r2SCAN run on tetragonal FeIr₂Ta [P4/mmm] finished: modulus of elasticity in shear = 142 GPa, elastic modulus = 364 GPa
r2SCAN run on tetragonal Ge₁₀Y₁₁ [I4/mmm] finished: modulus of elasticity in shear = 47 GPa, elastic modulus = 118 GPa
r2SCAN run on monoclinic Cu₃P₇Sn [P2₁/m] finished: modulus of elasticity in shear = 53 GPa, elastic modulus = 123 GPa
r2SCAN run on monoclinic BaK₄Nb₅O₁₅ [C2/m] finished: modulus of elasticity in shear = 120 GPa, elastic modulus = 298 GPa
LDA run on trigonal Sb₂Sn₂Te₅ [P3̄m1] finished: modulus of elasticity in shear = 29 GPa, elastic modulus = 73 GPa
r2SCAN run on Ti4CrBi2 [I4/mcm] finished: modulus of elasticity in shear = 49 GPa, elastic modulus = 119 GPa
r²SCAN+U run on rhombohedral Ba₂MoO₆Zn [R3̄m] finished: modulus of elasticity in shear = 55 GPa, elastic modulus = 144 GPa
r²SCAN+rVV10 run on BaO₄W-II finished: modulus of elasticity in shear = 39 GPa, elastic modulus = 100 GPa
r2SCAN run on delafossite CuO₂Sc [R3̄m] finished: modulus of elasticity in shear = 49 GPa, elastic modulus = 133 GPa
r²SCAN+rVV10 run on hexagonal ordered TbTe₀.₂₅Se₀.₇₅ [P6₃/mmc] finished: modulus of elasticity in shear = 37 GPa, elastic modulus = 97 GPa
r2SCAN run on tetragonal GeV₅ [P4₂/mmc] finished: modulus of elasticity in shear = 88 GPa, elastic modulus = 230 GPa
r²SCAN+rVV10 run on rhombohedral Ca₄LaTe₅ [R3̄m] finished: modulus of elasticity in shear = 28 GPa, elastic modulus = 69 GPa
r2SCAN run on orthorhombic AgBHg₂S₄ [Pmn2₁] finished: modulus of elasticity in shear = 22 GPa, elastic modulus = 58 GPa
r²SCAN+rVV10 run on monoclinic Ba₂S₄Si [P2₁/m] finished: modulus of elasticity in shear = 20 GPa, elastic modulus = 50 GPa
r2SCAN run on hexagonal BMn₆Si₂ [P6̄2m] finished: modulus of elasticity in shear = 104 GPa, elastic modulus = 248 GPa
r²SCAN+U run on CaNiGe2O6 [C2/c] finished: modulus of elasticity in shear = 55 GPa, elastic modulus = 143 GPa